Simulation summary

RuB₂, film with its surfaces parallel to the (110) planes, ~7 Å thick, outermost B replaced by Al by DFT (PBEsol) => average distance from each atom to its closest neighbor 2.018 angstrom, height difference Δz between the highest and lowest atoms 7.143 angstrom, separation between a replacement atom and the closest atom in the rest of the thin film 2.222 angstrom
(100) Bi₂Sr₄O surface (I4mm), d_slab = 7.5 Å by DFT (r2SCAN) => average distance from each atom to its closest neighbor 2.818 angstrom, slab thickness between the outermost nuclei 5.509 angstrom, minimum atomic pair distance r_min 2.469 angstrom
SnNi₂Sb, film with its surfaces parallel to the (010) planes, roughly 10 angstroms thick, using the ordered phase's crystallographic axes, outermost tin atoms replaced by gold by DFT (PBEsol) => average distance from each atom to its closest neighbor 2.505 angstrom, height difference Δz between the highest and lowest atoms 8.938 angstrom, separation between a replacement atom and the closest atom in the rest of the thin film 2.524 angstrom
(110) Zn₂AgSc surface (Fm-3m), d_slab = 4.5 Å by DFT (r2SCAN) => average distance from each atom to its closest neighbor 2.768 angstrom, slab thickness between the outermost nuclei 2.991 angstrom, minimum atomic pair distance r_min 2.755 angstrom
(010) Al₆CuNiPt₂ surface (Cm), d_slab = 8.3 Å by DFT (r2SCAN) => average distance from each atom to its closest neighbor 2.455 angstrom, slab thickness between the outermost nuclei 6.331 angstrom, minimum atomic pair distance r_min 2.346 angstrom
(11-20) Ga₄CuIr₂Sr surface (R-3m), d_slab = 10.6 Å by DFT (r2SCAN) => average distance from each atom to its closest neighbor 2.578 angstrom, slab thickness between the outermost nuclei 8.659 angstrom, minimum atomic pair distance r_min 2.438 angstrom
(001) In₂CuAu₈ surface (Immm), d_slab = 11.8 Å by DFT (r2SCAN) => average distance from each atom to its closest neighbor 2.776 angstrom, slab thickness between the outermost nuclei 10.04 angstrom, minimum atomic pair distance r_min 2.721 angstrom
(010) ZnCsAs surface (C2/m), d_slab = 6.3 Å by hybrid DFT (HSE06) => average distance from each atom to its closest neighbor 2.722 angstrom, slab thickness between the outermost nuclei 4.649 angstrom, minimum atomic pair distance r_min 2.325 angstrom
(11-20) Al₂PtCa surface (R3m), d_slab = 10.8 Å by DFT (r2SCAN) => average distance from each atom to its closest neighbor 2.602 angstrom, slab thickness between the outermost nuclei 9.052 angstrom, minimum atomic pair distance r_min 2.453 angstrom
(001) RbSb surface (P2₁2₁2₁), d_slab = 12.7 Å by DFT (r2SCAN) => average distance from each atom to its closest neighbor 3.262 angstrom, slab thickness between the outermost nuclei 11.57 angstrom, minimum atomic pair distance r_min 2.869 angstrom
(100) Co₃Fe surface (I4/mmm), d_slab = 7.0 Å by DFT (PBEsol) => average distance from each atom to its closest neighbor 2.417 angstrom, slab thickness between the outermost nuclei 5.264 angstrom, minimum atomic pair distance r_min 2.380 angstrom
(100) In₂GeSTe₂ surface (I4mm), d_slab = 8.4 Å by DFT (r2SCAN) => average distance from each atom to its closest neighbor 2.698 angstrom, slab thickness between the outermost nuclei 7.035 angstrom, minimum atomic pair distance r_min 2.297 angstrom
(110) GaZr₃N surface (Cmcm), d_slab = 6.4 Å by DFT (r2SCAN) => average distance from each atom to its closest neighbor 2.280 angstrom, slab thickness between the outermost nuclei 5.242 angstrom, minimum atomic pair distance r_min 2.059 angstrom
(100) Sc₃CAs surface (Cmcm), d_slab = 5.3 Å by DFT (r2SCAN) => average distance from each atom to its closest neighbor 2.313 angstrom, slab thickness between the outermost nuclei 4.259 angstrom, minimum atomic pair distance r_min 2.170 angstrom
(11-20) RuTi₄ surface (R-3m), d_slab = 6.6 Å by DFT (r2SCAN) => average distance from each atom to its closest neighbor 2.563 angstrom, slab thickness between the outermost nuclei 4.645 angstrom, minimum atomic pair distance r_min 2.521 angstrom
(11-20) SnPb₄SeTe₄ surface (R-3m), d_slab = 6.7 Å by DFT (r2SCAN) => average distance from each atom to its closest neighbor 3.009 angstrom, slab thickness between the outermost nuclei 4.599 angstrom, minimum atomic pair distance r_min 2.830 angstrom
(110) In₄CuY₅ surface (P4/mmm), d_slab = 4.9 Å by DFT (r2SCAN) => average distance from each atom to its closest neighbor 3.070 angstrom, slab thickness between the outermost nuclei 3.051 angstrom, minimum atomic pair distance r_min 2.723 angstrom
(001) AuPtCa₄ surface (C2/c), d_slab = 8.2 Å by DFT (r2SCAN) => average distance from each atom to its closest neighbor 2.880 angstrom, slab thickness between the outermost nuclei 6.394 angstrom, minimum atomic pair distance r_min 2.753 angstrom
(110) ZnCuIr₂ surface (P4mm), d_slab = 5.7 Å by DFT (r2SCAN) => average distance from each atom to its closest neighbor 2.566 angstrom, slab thickness between the outermost nuclei 4.111 angstrom, minimum atomic pair distance r_min 2.493 angstrom
MnPdAl2 (P4/mmm), (110) surface, 6.0 Å film by DFT (PBEsol) => average distance from each atom to its closest neighbor 2.587 angstrom, slab thickness between the outermost nuclei 4.159 angstrom, minimum atomic pair distance r_min 2.550 angstrom
(100) GaAg₂SrS₄ surface (I-42m), d_slab = 16.8 Å by DFT (r2SCAN) => average distance from each atom to its closest neighbor 2.422 angstrom, slab thickness between the outermost nuclei 16.26 angstrom, minimum atomic pair distance r_min 2.256 angstrom
Y2CF2, (11-20) film, about 7 Å thick (on the ordered crystal's own axes), with Bi for the outermost Y by DFT (PBEsol) => average distance from each atom to its closest neighbor 2.145 angstrom, height difference Δz between the highest and lowest atoms 7.616 angstrom, separation between a replacement atom and the closest atom in the rest of the thin film 2.144 angstrom
(100) ZnLi₂SiS₄ surface (I-4), d_slab = 5.5 Å by hybrid DFT (HSE06) => average distance from each atom to its closest neighbor 2.196 angstrom, slab thickness between the outermost nuclei 5.246 angstrom, minimum atomic pair distance r_min 2.070 angstrom
Ru3Pt2Ag (Cm), (010) surface, 8.1 Å film by DFT (r2SCAN) => average distance from each atom to its closest neighbor 2.577 angstrom, slab thickness between the outermost nuclei 7.253 angstrom, minimum atomic pair distance r_min 2.443 angstrom
(100) HgCd₂S₃ surface (Cmc2₁), d_slab = 18.6 Å by hybrid DFT (HSE06) => average distance from each atom to its closest neighbor 2.520 angstrom, slab thickness between the outermost nuclei 17.05 angstrom, minimum atomic pair distance r_min 2.461 angstrom
(11-20) GaNiTa surface (P-6m2), d_slab = 10.3 Å by DFT (r2SCAN) => average distance from each atom to its closest neighbor 2.479 angstrom, slab thickness between the outermost nuclei 8.772 angstrom, minimum atomic pair distance r_min 2.286 angstrom
(010) PtSeTe surface (P2₁/m), d_slab = 7.8 Å by DFT (PBEsol) => average distance from each atom to its closest neighbor 2.491 angstrom, slab thickness between the outermost nuclei 6.051 angstrom, minimum atomic pair distance r_min 2.383 angstrom
SrAg2SeTe (P3m1), (11-20) surface, 6.8 Å film by hybrid DFT (HSE06) => average distance from each atom to its closest neighbor 2.772 angstrom, slab thickness between the outermost nuclei 5.113 angstrom, minimum atomic pair distance r_min 2.630 angstrom
(100) In₃Zr surface (I4/mmm), d_slab = 10.6 Å by DFT (r2SCAN) => average distance from each atom to its closest neighbor 3.024 angstrom, slab thickness between the outermost nuclei 8.767 angstrom, minimum atomic pair distance r_min 2.960 angstrom
(100) Al₃Nb₂ surface (C2/m), d_slab = 6.9 Å by DFT (r2SCAN) => average distance from each atom to its closest neighbor 2.702 angstrom, slab thickness between the outermost nuclei 5.944 angstrom, minimum atomic pair distance r_min 2.671 angstrom
(010) Al₅Ti surface (C2/m), d_slab = 8.5 Å by DFT (r2SCAN) => average distance from each atom to its closest neighbor 2.674 angstrom, slab thickness between the outermost nuclei 6.711 angstrom, minimum atomic pair distance r_min 2.659 angstrom
(100) ordered MgSn₀.₅Si₀.₅As₂ surface (I-4), d_slab = 12.0 Å by hybrid DFT (HSE06) => average distance from each atom to its closest neighbor 2.466 angstrom, slab thickness between the outermost nuclei 11.92 angstrom, minimum atomic pair distance r_min 2.342 angstrom